Task: estimate the AM05 result for ZrHfSr2O6 (space group P4/mbm, #127) (+2.4% biaxial strain in the (001) plane, other dimensions held).
Answer: calculated E_gap 3.52 eV

Task: estimate the r²SCAN result for WS2 (tungsten disulfide) (space group Fd-3m, #227).
Answer: calculated E_gap 0.00 eV
In the lab, WS2 (P63/mmc) shows a band gap of 1.4 eV (indirect, bulk).

Task: estimate the HSE06@PBE result for CdMg3Ge4O8 (space group Pm, #6).
Answer: calculated E_gap 2.32 eV

Task: estimate the HSE result for wurtzite InN (space group P63mc).
Answer: calculated E_gap 0.56 eV
When it is measured, the band gap is 0.7 eV (wurtzite, 298 K, approximate).

Q: What does HSE03 give for AlCuAsCl (space group R3m, #160)?
A: The calculated E_gap is 2.08 eV.

Task: estimate the r²SCAN result for Ag5CuSn2 (space group Pmm2) (-3% biaxial strain in the (100) plane).
Answer: calculated E_gap 0.00 eV

Q: What does HSE give for cubic cesium lead bromide (space group Pm-3m, #221) (+2% biaxial strain in the (111) plane, other dimensions held)?
A: The calculated E_gap is 2.43 eV.

Q: What does optB88-vdW give for AlB3N3P (space group Imm2) (at 3 GPa)?
A: The calculated E_gap is 1.12 eV.

Task: estimate the PBE0@PBE result for AlGaLi2O4 (space group C2/m, #12) (+1% biaxial strain in the (001) plane).
Answer: calculated E_gap 6.91 eV

Task: estimate the GGA-PBE result for CrTaN2 (space group Pmm2, #25).
Answer: calculated E_gap 0.00 eV

Q: What does GGA-PBEsol give for SnInAg2 (space group P3m1, #156)?
A: The calculated E_gap is 0.00 eV.

Q: What does GGA-PBE give for SnTi2 (space group P63/mmc, #194) (at 7.5 GPa)?
A: The calculated E_gap is 0.00 eV.

Task: estimate the revPBE result for Ga3PAs2 (space group Imm2).
Answer: calculated E_gap 0.48 eV

Task: estimate the rev-vdW-DF2 result for AlBN2 (space group Cm, #8).
Answer: calculated E_gap 1.74 eV

Task: estimate the LAK result for Al2CuNi (space group Cm, #8) (on the lattice of AgCuAl2).
Answer: calculated E_gap 0.00 eV

Q: What does GGA-PBE give for cubic perovskite cesium tin iodide (+1.2% uniaxial strain along [111])?
A: The calculated E_gap is 0.38 eV.